| Crystal | Symmetry | System | Method | Remark | Result |
|---|---|---|---|---|---|
| gas-phase dissociative ionization e⁻ + Mg(NH2)(OtBu) → Mg(OtBu) + NH2⁺ + 2 e⁻ | - | - | PBE0-D3(BJ)//ωB97X-D3(BJ) | not checked against measurements | thermochemical threshold energy at 0 K 14.43 eV |
| antipolar orthorhombic (Pbca) Hf0.25Zr0.75O2 | - | stress-free, one quasi-random Zr24Hf8O64 cell | HSE06 on r2SCAN+rVV10 geometries | not checked against measurements | energy relative to the polar Pca21 phase -9.0 meV per formula unit |
| fluorinated α-Al2O3(0001), with 15.3 F per nm² | - | reaction Al(OH)* + 2 F* → Al vacancy + AlF2(OH)(g) at a top Al atom (originally bonded to 3 O and 3 F), 1.37 nm² cell | RPBE//r2SCAN+rVV10 | not checked against measurements | desorption energy of the etch product 2.50 eV |
| the reaction IrCl(CO)3(g) → Ir(s) + 3/2 C(s) + 3/2 CO2(g) + 1/2 Cl2(g) | - | - | optB88-vdW//rev-vdW-DF2 | this method missed its lab check, putting depositions too far uphill | electronic reaction energy -0.83 eV; reaction free energy with each gas at 1 bar (200 °C) -1.08 eV; reaction free energy with each gas at 1 bar (300 °C) -1.13 eV; reaction free energy with each gas at 1 bar (400 °C) -1.18 eV |
| rock-salt AlN co-doped with 25 at.% Mg and 25 at.% Ti (cation basis) | - | fully relaxed, single Al24Mg12Ti12N48 SQS | LDA | the same calculation in r2SCAN+rVV10 missed its lab check | energy relative to the wurtzite phase -83.7 meV per formula unit |
| aqueous cleavage of the Si-O bond of Si(OPO(OH)2)(OSiH3)2-OSiH3 (a cluster model of SiO2) by water | - | +3 explicit H2O, pure H2O, associative | ωB97M-V/C-PCM//B3LYP-D4 | this method missed its lab check | Gibbs energy barrier at 25 °C (largest rise from the reactants or any minimum reached first) 64.5 kJ/mol; log10 of the Eyring rate per bond in s⁻¹ (25 °C, in pure water) 1.5 |
| aqueous acid–base equilibrium C4H8NO4⁺ ⇌ H⁺ + C4H7NO4 | - | ligand, in any protonation state: L-aspartate | PBE0-D3(BJ)/SMD//B3LYP-D4 with 12 explicit outer waters | the method's mean absolute error on like measurements is 1.6 log units | pKa at 25 °C 1.6 |
| isolated neutral Na–Ba diatomic system | - | lowest state found, referenced to the free atoms | scalar-relativistic Hartree-Fock | not checked against measurements | interaction energy (0.5 Å apart) 1162.8 eV; interaction energy (0.6 Å apart) 693.3 eV; interaction energy (0.7 Å apart) 428.1 eV; interaction energy (0.8 Å apart) 265.5 eV; interaction energy (0.9 Å apart) 168.9 eV; interaction energy (1 Å apart) 112.3 eV |
| gas-phase dissociative ionization e⁻ + Zr(MeCp)2(OMe) → Zr(MeCp)(OMe) + MeCp⁺ + 2 e⁻ | - | - | PBE0-D3(BJ)//ωB97X-D3(BJ) | not checked against measurements; a ground state's spin is unsure | thermochemical threshold energy at 0 K 12.20 eV |
| β-Si3N4 (0001) with surface densities of 6.0 nm⁻² for OH and 6.0 nm⁻² for NH | - | surface O atom (bonded to Si, and to Si of the adsorbate; accepting an H bond from N; level with the adsorbate-free surface's top heavy atom) beside the adsorbed product of the step O-H* + SiMe3(NMe2) → O-SiMe3* + HNMe2, adsorbed at a surface density of 0.67 × 10¹⁴ per cm² | r2SCAN+rVV10 | the surface is metastable, as it has a lower form; the product may have lower forms | bond length O-Si 1.62 Å; bond length O-Si (to the adsorbate) 1.67 Å; hydrogen-bond length from H to its acceptor (accepted from N) 2.18 Å |
| a-SiCN:H (21 at.% H, Si46N32C26H28) | - | one Ne atom, site: bottleneck of one cell, ring atoms: 6 Si, 3 C, 3 N, center to nearest atom of undisturbed glass: 1.47 Å, closest contact: Ne–H 1.87 Å | transition-state theory on r2SCAN+rVV10 | not checked against measurements; the glass is a bond-switching model; uncertain by an order of magnitude or more; a real film may be far more permeable | log10 of the permeability in mol/(m s Pa) (that cell's, dilute gas, 25 °C) -47.2; log10 of the permeability in mol/(m s Pa) (that cell's, dilute gas, 200 °C) -35.0; log10 of the permeability in mol/(m s Pa) (that cell's, dilute gas, 400 °C) -28.8 |
| isolated neutral Be–Co diatomic system | - | lowest state found, referenced to the free atoms | scalar-relativistic CCSD(T) | not checked against measurements; less sure, as one determinant describes the pair poorly | interaction energy (1.3 Å apart) 3.680 eV; interaction energy (1.4 Å apart) 2.161 eV; interaction energy (1.6 Å apart) 0.756 eV |
| clean (110) surface of tungsten | - | reaction Mo(CO)6 → Mo(CO)5* + CO* at a full inhibitor layer of hexafluoroacetylacetone (enol) (bound by Hhfac → C5HO2F6* + ½ H2; 2.0 per nm²), in-plane cell area 1.48 nm², pressure of the gas 10 Pa | transition-state theory on r2SCAN+rVV10 | not checked against measurements; from a constrained structure, not a true saddle; the inhibitors move aside, over an unknown barrier; the product can fall back, so it assumes a further step that takes 1 s; the top may be a constrained point on the way into the layer; with estimated vibrations | log10 of the net rate per site in s⁻¹, ignoring competing reactions (150 °C) 1.2; log10 of the net rate per site in s⁻¹, ignoring competing reactions (250 °C) -1.7; log10 of the net rate per site in s⁻¹, ignoring competing reactions (350 °C) -3.9 |
| free-standing Hf0.5Zr0.5O2 slab (parent phase: monoclinic P21/c, orientation: (-111), cation layers: 5) | - | alternating Hf and Zr planes, 1 O per surface per 44 Å² cell replaced by 2 F each | one-shot HSE06 on r2SCAN+rVV10 orbitals and geometries | this method missed its lab check; the k-mesh can miss a band edge | ionisation energy (from the bulk band edge, face with the higher vacuum level) 8.14 eV; ionisation energy (from the bulk band edge, face with the lower vacuum level) 8.06 eV |
| dissociative electron attachment to gas-phase SiH3Cl yielding H⁻ and SiH2Cl | - | - | B2GP-PLYP-D3(BJ)//ωB97X-D3(BJ) | not checked against measurements | thermochemical threshold energy at 0 K 3.30 eV |
| reaction Ru(EtCp)(dmpd)* → Ru(dmpd)* + (EtCp)* on Ru(0001) precovered with 5.0 O per nm² | - | 1.59 nm² cell, dmpd: 2,4-dimethylpentadienyl | r2SCAN+rVV10//rev-vdW-DF2 | the same calculation in rev-vdW-DF2 missed its lab check on clean surfaces' barriers; the saddle is mainly another motion than the bond's breaking | activation barrier from the adsorbed reactant 1.89 eV; energy of the transition state relative to the gas-phase reactant 0.00 eV |
| amorphous In-Ga-Zn-O (In:Ga:Zn = 2:1:1) | - | Ga atom (bonded to 4 O; 2.24 Å from the defect) at an O vacancy holding one H (charge +1; as H on metal; the missing O was bonded to 1 In, 1 Ga and 2 Zn; nearest metals In at 1.9 Å, Zn at 2.0 Å, Zn at 2.1 Å, Ga at 2.2 Å and Ga at 3.6 Å) | r²SCAN | such values missed their lab check; a learned potential made the glass | quadrupole coupling C_Q of ⁷¹Ga -14.7 MHz; field-gradient asymmetry η 0.81 |
| isolated slab with 6 metal-atom layers built from bulk ferroelectric Pca21 ZrO2 in the (001) orientation | - | in-plane lattice biaxially strained by -3%, c is the polar axis, negative face decorated with H⁺ and positive face with OH⁻, each at 1 per 25 Å² | r2SCAN+rVV10 | not checked against measurements | change from the bulk in the spacing between cation layers 1 and 2 (counted from the polarization's positive face) -2.9 %; change from the bulk in the spacing between cation layers 2 and 3 (counted from the polarization's positive face) -0.1 %; change from the bulk in the spacing between cation layers 3 and 4 (counted from the polarization's positive face) -0.2 %; change from the bulk in the spacing between cation layers 4 and 5 (counted from the polarization's positive face) 0.3 %; change from the bulk in the spacing between cation layers 5 and 6 (counted from the polarization's positive face) -0.6 % |
| gaseous ZrCl4(OMe2) | - | name: tetrachloro(dimethyl ether)zirconium | ωB97M-V without VV10//ωB97X-D3(BJ) | not checked against measurements | mean static electronic polarizability 19.0 Å³ |
| the reaction CH3C(CH3)OH* → CH3C(CH2)OH* + H* on Cu(111) | - | - | harmonic transition-state theory on optB88-vdW//rev-vdW-DF2 | the same calculation in rev-vdW-DF2 missed its lab check on barriers | log10 of the forward rate constant in s⁻¹ (200 °C) 10.4; log10 of the forward rate constant in s⁻¹ (300 °C) 11.1; log10 of the forward rate constant in s⁻¹ (400 °C) 11.6; log10 of the backward rate constant in s⁻¹ (300 °C, per site at unit coverages) 7.8 |
| isolated neutral N–Rh diatomic system | - | head-on impact, CM-frame energies, lowest electronic state obtained | scalar-relativistic LDA | not checked against measurements | distance of closest approach (at 1 eV) 1.230 Å; distance of closest approach (at 3 eV) 1.197 Å; distance of closest approach (at 10 eV) 1.113 Å; distance of closest approach (at 30 eV) 0.983 Å; distance of closest approach (at 100 eV) 0.801 Å; distance of closest approach (at 300 eV) 0.626 Å |
| dissociation step *Co(CH2CHCH)(CO)3 → *Co(CO)3 + *CH2CHCH on the (0001) facet of Co | - | - | rev-vdW-DF2 | this method missed its lab check; the saddle is mainly another motion than the bond's breaking | activation barrier from the adsorbed reactant 0.30 eV |
| a-Sn-Zn-O with an Sn:Zn atomic ratio of 1:1 | - | - | r²SCAN | a learned potential made the glass; not checked against measurements | share of O atoms with coordination number 2 1 %; share of O atoms with coordination number 3 61 %; share of O atoms with coordination number 4 37 %; share of O atoms with coordination number 5 1 % |
| Al7InN8 | Cm | interstitial arsenic atom (As(i)), chemically ordered alloy | DD-RSH-CAM | a lower state may be missing; this method missed its lab check | transition level above valence band (+3/+1) 2.07 eV; transition level below conduction band (+3/+1) 3.16 eV; transition level above valence band (+1/0) 2.60 eV; transition level below conduction band (+1/0) 2.62 eV |
| SiF(CH3)3* → Si(CH3)3* + F* on Mo(110) | - | - | r2SCAN+rVV10//rev-vdW-DF2 | not checked against measurements | reaction energy (each species adsorbed separately) -0.68 eV |
| CsCl-type IrAl(110) / about 10 Å of melt-quenched TiN / CsCl-type IrAl(110) junction | - | small samples, N = 3, lowest-energy one taken, film stack named from the bottom layer upward, close-packed directions parallel | r²SCAN | this method missed its lab check; a learned potential made the glass | rigid work of separation (at the weakest rigid cut) 3.30 J/m²; relaxed work of separation (at the weakest rigid cut) 2.68 J/m²; rigid work of separation (between the lower IrAl and the TiN) 4.06 J/m²; rigid work of separation (between the TiN and the upper IrAl) 3.30 J/m² |
| CHCHCHCHCO* → CCHCHCHCO* + H* on Rh(111) | - | - | r2SCAN+rVV10//rev-vdW-DF2 | not checked against measurements; the slab's lower magnetic state isn't used | reaction energy (each species adsorbed separately) -0.09 eV |
| AlAu | P2_1/m | - | PBEsol + Boltzmann transport | the same calculation in r2SCAN missed its lab check | phonon-limited resistivity at 373 K (xx, along a) 20.2 μΩ cm; phonon-limited resistivity at 373 K (yy, along b) 16.6 μΩ cm; phonon-limited resistivity at 373 K (zz) 9.23 μΩ cm; phonon-limited resistivity at 373 K (xz) 1.34 μΩ cm; phonon-limited resistivity at 373 K (averaged over directions) 13.7 μΩ cm |
| gas-phase silylation Si(CH3)3(N(CH3)2) + Si2H6 → CH3Si(CH3)2SiH3 + SiH3N(CH3)2 | - | - | r2SCAN-D4//ωB97X-D3(BJ) | not checked against measurements | activation enthalpy at 298 K (from separated reactants, singlet path) 174.3 kJ/mol |
| Si3Ge (P-4m2) with Sb on 12.5% of the Ge sites (1.5×10²¹ cm⁻³) | - | ordered alloy, periodic array of neutral dopants, at the undoped r2SCAN lattice, no spin-orbit coupling | r²SCAN | the same calculation in HSE06 missed its lab check; the sampled k-points may miss some valleys | Fermi level above the valence band edge 1.042 eV; optical effective mass of the electrons 0.456 m_e; unscreened plasma energy 2.14 eV |
| W-substituted In2O3 (Ia-3, 3.12% of In atoms replaced, dopant density 9.5×10²⁰ cm⁻³) | - | neutral dopants periodically arranged on sites of symmetry 2 with 6-fold oxygen coordination, undoped lattice constants from r2SCAN, SOC omitted | HSE06 on r2SCAN geometries | not checked against measurements; another form is close in energy, and other methods may prefer it | Fermi level above the conduction band edge (undoped host with as many electrons in rigid bands) 1.201 eV; density of states at the Fermi level (undoped host with as many electrons in rigid bands) 1.5e+21 per eV per cm³ |
| single Cu_Si defect 4.5 Å beneath the Si-terminated IrSi(011) surface | - | crystal axes b, a, c in order of increasing length | rev-vdW-DF2 | - | height of Cu above the clean surface's top atoms -4.53 Å; displacement of Cu from the lattice site 0.19 Å; distance from Cu to the nearest Ir 2.51 Å; distance from Cu to the nearest Si 2.57 Å; Bader charge of Cu 0.14 e; largest displacement of a host atom 0.28 Å |